Simulation summary

Q: What does r2SCAN-D4//ωB97X-D3(BJ) give for the gas-phase dissociative ionization e⁻ + Zr(OiPr)4 → Zr(OiPr)3⁺ + OiPr + 2 e⁻ (remark: not checked against measurements)?
A: The thermochemical onset at 0 K is 10.30 eV.

Q: What does r2SCAN-D4//ωB97X-D3(BJ) give for dissociative electron attachment to gas-phase RhF(CO)3 yielding F⁻ and Rh(CO)3 (remark: not checked against measurements)?
A: The thermochemical onset at 0 K is 1.03 eV.

Task: estimate the r2SCAN-D4//ωB97X-D3(BJ) result for dissociative electron capture by gaseous RhCl(CO)3 to form the RhCl(CO)2⁻ anion and neutral CO (remark: not checked against measurements).
Answer: thermochemical onset at 0 K -0.95 eV

Q: What does r2SCAN-D4//ωB97X-D3(BJ) give for the dipolar dissociation (DD) channel e⁻ + MoF2Cl → Cl⁻ + [MoF2]⁺ + e⁻ (gas phase) (remark: not checked against measurements)?
A: The thermochemical onset at 0 K is 9.53 eV.

Task: estimate the PBE0-D3(BJ)//ωB97X-D3(BJ) result for the gas-phase dissociative ionization e⁻ + Ge(NHMe)(NEtMe) → Ge(NEtMe) + NHMe⁺ (rearranged) + 2 e⁻ (remark: not checked against measurements).
Answer: thermochemical onset at 0 K 9.26 eV

Q: What does ωB97M-V//ωB97X-D3(BJ) give for the gas-phase dissociative electron attachment e⁻ + NEt2 → NEt + C2H5⁻ (parent molecule: diethylaminyl radical) (remark: not checked against measurements)?
A: The thermochemical onset at 0 K is 3.39 eV.

Task: estimate the B2GP-PLYP-D3(BJ)//ωB97X-D3(BJ) result for the H-loss channel forming Si(NH2)3⁻ in DEA to gaseous SiH(NH2)3 (remark: not checked against measurements).
Answer: thermochemical onset at 0 K 3.31 eV

Q: What does ωB97M-V//ωB97X-D3(BJ) give for the gas-phase dissociative electron attachment e⁻ + InMe3(C2H4) → InMe3⁻ + C2H4 (remark: not checked against measurements)?
A: The thermochemical onset at 0 K is 0.06 eV.